Computed values

compound  symmetry  functional  result
RbGeClF2  P21/m  HSE06  computed band gap 4.46 eV
CuPt-ordered In2SbAs  R3m  PBE  net moment 0.00 μB per atom
rhombohedral KPbF3 (potassium lead fluoride)  R3c, #161  r2SCAN+rVV10  density 5.43 g/cm³; energy above competing phases 22 meV/atom; cohesive energy 4.06 eV/atom
monoclinic CaZrF6 (calcium zirconium fluoride)  P2_1/m, #11  r2SCAN+rVV10  density 4.34 g/cm³; cohesive energy 5.89 eV/atom